## O/Ge(100) at a coverage of 1.6 nm⁻² (substrate initially bare with p(2×2) buckled dimers), recoil ejection of O from the surface, O atom 0.10 Å below the topmost atom, with 2 O-Ge bonds to the surface, recoil along the outward surface normal, 1.28 nm² cell, 0 K
r2SCAN results
⟨d(O-Ge)⟩ to the surface before the kick: 1.82 Å
initial Bader charge of the O recoil atom: -1.15 e